{"formula": "trigonal Ga4N3P", "sg": "P3m1", "case": "magnesium on the gallium site (Mg_Ga) (site 2 of 4), site fraction 1/16", "xc": "DFT-LDA", "remark": "doubtful: it includes the strain energy of another functional's geometry", "ΔE_sub [eV]": -1.31}
{"formula": "rhombohedral In3GaO6", "sg": "R3", "case": "cadmium on the gallium site (Cd_Ga), site fraction 1/4", "xc": "GGA-PBE", "ΔE_sub [eV]": 3.55}